Simulation summary

With r²SCAN, we obtain for an O atom (bonded to 4 In; 3.26 Å from the defect) at an O vacancy holding two H (charge +2; as one H on metal and a hydroxyl; the missing O was bonded to 1 In, 1 Ga and 1 Zn; nearest metals Ga at 1.8 Å, Zn at 2.1 Å, In at 2.1 Å, Ga at 3.0 Å and Zn at 3.6 Å) in a-InGaZnO (In:Ga:Zn = 2:1:1) (remark: such values missed their lab check; a learned potential made the glass; includes a lasting rearrangement of the glass) a quadrupole coupling C_Q of ¹⁷O of -1.34 MHz and a field-gradient asymmetry η of 0.85.
With HSE06 on r2SCAN geometries, we obtain for an O atom (bonded to 2 In and 2 Zn; 3.39 Å from the defect) at interstitial H (charge +1; as a hydroxyl; nearest metals Ga at 2.5 Å, Ga at 2.6 Å, Zn at 2.6 Å, In at 2.7 Å and Ga at 2.9 Å) in low-density amorphous InGaZnO<sub>4</sub> (5.24 g/cm³) (remark: such values missed their lab check; a learned potential made the glass) a quadrupole coupling C_Q of ¹⁷O of -1.54 MHz.
Calculations on an O atom (bonded to 1 In, 1 Ga and 2 Zn at 1.89 to 2.25 Å) in amorphous In-Ga-Zn oxide (In:Ga:Zn = 2:1:3) (defect-free, quenched sample 1) with r2SCAN with semicore states (remark: such values missed their lab check; a learned potential made the glass) yield a quadrupole coupling C_Q of ¹⁷O of 3.35 MHz.
Calculations on an O atom (bonded to 4 In; 3.02 Å from the defect) at interstitial H (charge -1; as a hydroxyl; nearest metals In at 2.6 Å, Ga at 2.7 Å, In at 2.8 Å, In at 2.9 Å and In at 2.9 Å) in amorphous In-Ga-Zn oxide (In:Ga:Zn = 2:2:1) with r²SCAN (remark: such values missed their lab check; a learned potential made the glass; the structure isn't a minimum in HSE06; metals trap two of the electrons, and in HSE06 such forms are almost never as stable as charge +1; includes a lasting rearrangement of the glass) yield a quadrupole coupling C_Q of ¹⁷O of 1.92 MHz and a field-gradient asymmetry η of 0.22.
With HSE06 on r2SCAN geometries, we obtain for an O atom (bonded to 1 In and 3 Zn; 3.14 Å from the defect) at interstitial H (charge -1; as H on metal; nearest metals Zn at 1.7 Å, In at 1.8 Å, In at 2.4 Å, In at 3.1 Å and Zn at 3.6 Å) in a-InGaZnO (In:Ga:Zn = 2:1:2) (remark: such values missed their lab check; a learned potential made the glass; usually not the lowest form at this charge; the sign means little, as η is near 1) a quadrupole coupling C_Q of ¹⁷O of -2.78 MHz.
Calculations on an O atom (bonded to 4 In at 2.06 to 2.54 Å) in a-InGaZnO (In:Ga:Zn = 3:2:1) (quenched sample no. 2, free of defects) with HSE06 on r2SCAN geometries (remark: such values missed their lab check; a learned potential made the glass) yield a quadrupole coupling C_Q of ¹⁷O of 2.71 MHz.
Calculations on an O atom (bonded to 1 In, 1 Ga and 1 Zn; 3.70 Å from the defect) at interstitial H (charge -1; as a hydroxyl; nearest metals Ga at 2.5 Å, Ga at 2.6 Å, Ga at 2.6 Å, In at 2.7 Å and Ga at 3.4 Å) in amorphous In-Ga-Zn oxide (In:Ga:Zn = 1:2:1) with HSE06 on r2SCAN geometries (remark: such values missed their lab check; a learned potential made the glass; metals trap two of the electrons, and in HSE06 such forms are almost never as stable as charge +1; includes a lasting rearrangement of the glass) yield a quadrupole coupling C_Q of ¹⁷O of 6.63 MHz.
Calculations on an O atom (bonded to 1 In and 2 Ga at 1.81 to 2.13 Å) in amorphous In-Ga-Zn oxide (In:Ga:Zn = 2:3:1) (defect-free, quenched sample 1) with LAK on r2SCAN geometries (remark: such values missed their lab check; a learned potential made the glass) yield a quadrupole coupling C_Q of ¹⁷O of 4.83 MHz.